First-principles data

At the r2SCAN-D4//ωB97X-D3(BJ) level, the reactant complex of the gas-phase addition MoO2Br2 + HCOOH → MoO(HCOO)(OH)Br2 (singlet) (remark: not checked against measurements) shows an enthalpy change from the free reactants at 298 K of -47.1 kJ mol⁻¹. At the PBE0-D3(BJ)//ωB97X-D3(BJ) level, the reactant complex of the gas-phase ligand exchange Si(OCH3)4 + AlCl3 → SiCl(OCH3)3 + Al(CH3O)Cl2 (singlet) (remark: not checked against measurements) shows an enthalpy change from the free reactants at 298 K of -132.1 kJ mol⁻¹. At the r2SCAN-D4//ωB97X-D3(BJ) level, the pre-reactive complex for the protonolysis reaction Zr(OH)2Cl2 + H2O → Zr(OH)3Cl + HCl in the gas phase (spin multiplicity 1) (remark: not checked against measurements) shows an enthalpy change from the free reactants at 298 K of -61.6 kJ mol⁻¹. At the r2SCAN-D4//ωB97X-D3(BJ) level, the reactant complex of the gas-phase abstraction Cu(P(CH3)3)(acac) + Cl → Cu(CH3C(O)CHC(CH2)O)(P(CH3)3) + HCl (doublet; acac: acetylacetonate) (remark: not checked against measurements) shows an enthalpy change from the free reactants at 298 K of -251.7 kJ mol⁻¹. At the PBE0-D3(BJ)//ωB97X-D3(BJ) level, the product complex of the gas-phase ligand exchange PtF6 + SiH3N(CH3)2 → Pt(N(CH3)2)F5 + SiH3F (triplet) (remark: not checked against measurements; strong spin-orbit coupling is left out) shows an enthalpy change from the free reactants at 298 K of -384.2 kJ mol⁻¹. At the ωB97M-V//ωB97X-D3(BJ) (ωB97X-V for some structures) level, the reactant complex of the gas-phase abstraction Ru(chd)(CO)3 + Br → Ru(cyclo[CH2CHCHCHCHCH])(CO)3 + HBr (doublet; chd: 1,3-cyclohexadiene) (remark: not checked against measurements) shows an enthalpy change from the free reactants at 298 K of -88.8 kJ mol⁻¹. According to PBE0-D3(BJ)//ωB97X-D3(BJ), the reactant complex of the gas-phase abstraction Rh(Me-amd)(CO)2 + CH3 → Rh(CH3NC(CH2)NCH3)(CO)2 + CH4 (doublet; Me-amd: N,N'-dimethylacetamidinate) (remark: not checked against measurements) has an enthalpy change from the free reactants at 298 K of -7.0 kJ mol⁻¹. At the ωB97M-V//ωB97X-D3(BJ) (ωB97X-V for some structures) level, the product complex of the gas-phase ligand exchange MoH2(O)Cl2 + AlH3 → MoH3(O)Cl + AlH2Cl (singlet) (remark: not checked against measurements) shows an enthalpy change from the free reactants at 298 K of -225.9 kJ mol⁻¹.